At the rVV10 level, Hg4C4PN7 (P1) shows a directional harmonic mean hole mass ⟨1/m_h*⟩⁻¹ of 1.034 m_e, a polycrystalline shear modulus in the Voigt-Reuss-Hill approximation of 9.61 GPa, an E_Hill of 25.80 GPa, a highest zone-center phonon frequency of the computed cell of 2086 cm^-1 and a ν_VRH of 0.343.

At the SevenNet-0 (machine-learned potential) level, RbZn2BO3Cl2 (R32) shows a bulk modulus K of 25 GPa.